Computed values

ScZr2Al in P4/mmm, Hf substituting for Zr, 25% Hf; GGA-PBEsol; density of states within about 0.4 eV of the Fermi level: 0.925 states/eV per atom
PdPt3Ge2 (palladium platinum germanide) in No. 26, neutral platinum vacancy (V_{Pt}) (site 1 of 3), simulation box of 24 atoms; MS0; density of states within about 0.4 eV of the Fermi level: 0.219 states/eV per atom
Mg-Ir-In compound MgIr2In in No. 225; DFT-LDA; density of states within about 0.4 eV of the Fermi level: 0.381 states/eV per atom
Ca3MgN in Pm-3m, Fe substituting for Mg, 1 in 8; r²SCAN (remark: doubtful: the cells may be in different spin or electronic states, so their differences needn't come from the stated change); density of states within about 0.4 eV of the Fermi level: 0.488 states/eV per atom
Ag-Cu compound Ag3Cu7 in No. 166, manganese substituting for copper (Mn_{Cu}) (site 1 of 4), x_Mn = 14.3%; GGA-PBEsol; density of states within about 0.4 eV of the Fermi level: 0.426 states/eV per atom; spin polarisation near the Fermi level: -14.65 %; net spin moment of the cell: 3.238 μB; largest spin moment on one atom: 3.085 μB
ZrWMo2S8 (zirconium tungsten molybdenum sulfide) in No. 156, neutral sulfur vacancy (V_{S}) (site 8 of 8), simulation box of 36 atoms; r²SCAN+SOC; density of states within about 0.4 eV of the Fermi level: 0.189 states/eV per atom
Ca-Pt compound Ca4Pt3 in No. 166, neutral platinum vacancy (V_{Pt}) (site 2 of 2), simulation box of 28 atoms; GGA-PBEsol; density of states within about 0.4 eV of the Fermi level: 0.413 states/eV per atom
Nb-W-Mo compound Nb3WMo2 in No. 65, neutral niobium antisite on the molybdenum site (Nb_{Mo}), simulation box of 24 atoms; HSE; density of states within about 0.4 eV of the Fermi level: 0.655 states/eV per atom
Hf-Au-Cu-Al compound Hf3Au2CuAl3 in No. 157, neutral aluminum vacancy (V_{Al}), simulation box of 27 atoms; HSE; density of states within about 0.4 eV of the Fermi level: 0.315 states/eV per atom
NbO (niobium oxide) in No. 221; OFR2; density of states within about 0.4 eV of the Fermi level: 0.403 states/eV per atom
Sr3InO (strontium indium oxide) in No. 221; HSE (remark: doubtful: the cells may be in different spin or electronic states, so their differences needn't come from the stated change); density of states within about 0.4 eV of the Fermi level: 0.554 states/eV per atom
VW4O12 (vanadium tungsten oxide) in No. 139, neutral tungsten vacancy (Vac_{W}), simulation box of 34 atoms; GGA-PBEsol; density of states within about 0.4 eV of the Fermi level: 0.210 states/eV per atom